formula & space group & case & observed & method & remark & result \\
\hline
rhombohedral ordered In0.25Ga0.75Te0.25Se0.75 & R3m, No. 160 & - & - & r²SCAN+rVV10 with independent particles and HSE06's gap & - & IPA optical dielectric constant 7.75; spread of the absorption onset energy E_onset between polarisations 1.12 eV; photovoltaic efficiency limit for an absorber thickness of 500 nm 23.2 %; α(589 nm) 1.45 per μm \\
hexagonal scandium monobismuthide & P6_3/mmc, No. 194 & - & - & r²SCAN+rVV10 & - & net magnetization 0.0 Bohr magnetons per atom \\
orthorhombic rubidium silicate & Cmcm, No. 63 & - & Rb2SiO3 (phase not stated): formation enthalpy = -366.38 kcal/mol (298 K) & r²SCAN+rVV10 & - & E_form -2.5 eV per atom \\
tetragonal LiIn2PS2 & I-4m2, No. 119 & - & - & r²SCAN+rVV10 & - & calculated minimum direct energy gap 1.66 eV \\
tetragonal SrLa5Cd2 & P4/mmm, No. 123 & - & - & PBEsol & - & ω_log 5.8 meV; defect-free London length λ_L 98 nm; ξ_0 (clean limit) 20 nm; relative width of the superconducting gap distribution on the Fermi surface 37 %; twice the first moment of the Eliashberg function α²F(ω) 67 meV² \\
cubic Tm2NiPd3In2 & Pn-3m, No. 224 & - & - & r2SCAN & - & mean atomic volume 18 A^3/atom \\
triclinic Cs2In2(Te4O10)(TeO3)2 & P-1, No. 2 & - & - & HSE06 & without LO-TO splitting & ω_max(Γ) 814 cm⁻¹ \\
Pb2PoO3(TeO3) & P21 & - & - & r2SCAN & - & theoretical density 8.01 g/cm^3; E_compound − E_competing phases 27 meV/atom; atomization energy per atom 3.87 eV per atom \\
LaTaON2 & C2 & - & - & r2SCAN & without LO-TO splitting & ω_max(Γ) 959 cm⁻¹ \\
Y2CI2 & P-3m1 & temperature: 300, bands: hse06, carriers: electrons, doping: 19 & - & phonons at Γ and the response to a field (r²SCAN+rVV10) & - & relative permittivity ε_r (static, AMSET input) 27.9; effective POP energy 41 meV \\
monoclinic Co3Te4 & C2/m, No. 12 & - & - & r²SCAN+rVV10 & - & theoretical density 7.90 g/cm^3; E_compound − E_competing phases 125 meV/atom; atomization energy per atom 3.61 eV per atom; total DOS at the Fermi energy 0.32 per eV per atom \\
hexagonal tricarbon tetranitride & P-6m2, No. 187 & - & - & r²SCAN+rVV10 with independent particles and HSE06's gap & - & IPA optical dielectric constant 4.49; Abbe number 20.2; photovoltaic efficiency limit for an absorber thickness of 500 nm 3.3 %; α(589 nm) 0.00 per μm \\